Simulation summary

gas-phase abstraction Rh(EtCp)(chd) + Br → Rh(cyclo[C(CH2CH2)CHCHCHCH])(chd) + HBr, chd: 1,3-cyclohexadiene; collision-limit rate theory on r2SCAN-D4//ωB97X-D3(BJ) (remark: not checked against measurements; no saddle was found, and the real rate may be far lower); upper bound on log10(k∞/cm³ molecule⁻¹ s⁻¹) at 100 °C -12.8; upper bound on log10(k∞/cm³ molecule⁻¹ s⁻¹) at 200 °C -11.6; upper bound on log10(k∞/cm³ molecule⁻¹ s⁻¹) at 300 °C -10.9; upper bound on log10(k∞/cm³ molecule⁻¹ s⁻¹) at 400 °C -10.4
the gas-phase ligand exchange TiH3F + AlH3 → TiH4 + AlH2F; collision-limit rate theory on r2SCAN-D4//ωB97X-D3(BJ) (remark: not checked against measurements; no saddle was found, and the real rate may be far lower; the pair may be trapped as a complex); upper bound on log10(k∞/cm³ molecule⁻¹ s⁻¹) at 100 °C -18.5; upper bound on log10(k∞/cm³ molecule⁻¹ s⁻¹) at 200 °C -16.5; upper bound on log10(k∞/cm³ molecule⁻¹ s⁻¹) at 300 °C -15.2; upper bound on log10(k∞/cm³ molecule⁻¹ s⁻¹) at 400 °C -14.3